DFT results

- tetragonal AgBiBrCs2I5 (I4mm): MS2 (remark: doubtful: it includes the strain energy of another functional's geometry) enthalpy of mixing ΔH_mix from the Fm-3m end members Cs2AgBiBr6 and Cs2AgBiI6 4.556 meV atom⁻¹
- tetragonal AgBiBr2Cs2I4 (I4/mmm): DFT-PBEsol (remark: doubtful: the cell and its end members may not have kept one structure) enthalpy of mixing ΔH_mix from the Fm-3m end members Cs2AgBiBr6 and Cs2AgBiI6 4.648 meV atom⁻¹
- Cs2AgBiI2Br4 (I4/mmm): DFT-PBEsol (remark: doubtful: the cell and its end members may not have kept one structure) enthalpy of mixing ΔH_mix from the Fm-3m end members Cs2AgBiBr6 and Cs2AgBiI6 6.457 meV atom⁻¹